First-principles data

ωB97M-V//ωB97X-D3(BJ) predicts that the gas-phase dissociative electron attachment e⁻ + SiMe2(NEtMe) → SiMe(NEtMe) + CH3⁻ (remark: not checked against measurements) has a thermodynamic threshold (T = 0 K) of 1.90 eV.
PBE0-D3(BJ)//ωB97X-D3(BJ) gives the gas-phase dissociative ionization e⁻ + ZnF(NH2) → ZnF⁺ + NH2 + 2 e⁻ (remark: not checked against measurements) a thermodynamic threshold (T = 0 K) of 12.89 eV.
PBE0-D3(BJ)//ωB97X-D3(BJ) predicts that the gas-phase ion-pair formation e⁻ + SnF(NH2) → SnF⁺ + NH2⁻ + e⁻ (remark: not checked against measurements) has a thermodynamic threshold (T = 0 K) of 10.00 eV.
PBE0-D3(BJ)//ωB97X-D3(BJ) gives the ionizing collision of an electron with a free SnH2F molecule producing SnHF + H⁺ + 2e (remark: not checked against measurements) a thermodynamic threshold (T = 0 K) of 15.17 eV.
r2SCAN-D4//ωB97X-D3(BJ) gives the gas-phase dissociative electron attachment e⁻ + Sb(NH2)3 → Sb(NH2)2 + NH2⁻ (remark: not checked against measurements) a thermodynamic threshold (T = 0 K) of 2.20 eV.
CCSD(T)//ωB97X-D3(BJ) gives the gas-phase ion-pair formation e⁻ + SiMe2(SH) → SiMe(SH)⁺ + CH3⁻ + e⁻ (remark: not checked against measurements) a thermodynamic threshold (T = 0 K) of 10.40 eV.
B2GP-PLYP-D3(BJ)//ωB97X-D3(BJ) gives the gas-phase dissociative ionization e⁻ + AlHEt2 → AlHEt⁺ + C2H5 + 2 e⁻ (remark: not checked against measurements) a thermodynamic threshold (T = 0 K) of 9.64 eV.
CCSD(T)//ωB97X-D3(BJ) gives the gas-phase dissociative ionization e⁻ + HfO(OH) → Hf(OH) + O⁺ + 2 e⁻ (remark: not checked against measurements) a thermodynamic threshold (T = 0 K) of 20.80 eV.
CCSD(T)//ωB97X-D3(BJ) predicts that dissociative electron attachment to gas-phase NbO2Cl yielding Cl⁻ and NbO2 (remark: not checked against measurements; some of this molecule's thresholds have a large triples correction) has a thermodynamic threshold (T = 0 K) of 1.15 eV.
r2SCAN-D4//ωB97X-D3(BJ) predicts that gas-phase dissociative attachment (e + CF3CF2CH3 → CH3 + C2F5⁻) (parent molecule: 1,1,1,2,2-pentafluoropropane) (remark: not checked against measurements) has a thermodynamic threshold (T = 0 K) of 2.24 eV.
PBE0-D3(BJ)//ωB97X-D3(BJ) gives the gas-phase dissociative ionization e⁻ + ZrCl2(OMe)2 → ZrCl(OMe)2 + Cl⁺ + 2 e⁻ (remark: not checked against measurements) a thermodynamic threshold (T = 0 K) of 18.02 eV.
B2GP-PLYP-D3(BJ)//ωB97X-D3(BJ) predicts that the gas-phase ion-pair formation e⁻ + Mo(CO)6 → Mo(CO)5⁻ + CO⁺ + e⁻ (remark: not checked against measurements) has a thermodynamic threshold (T = 0 K) of 13.83 eV.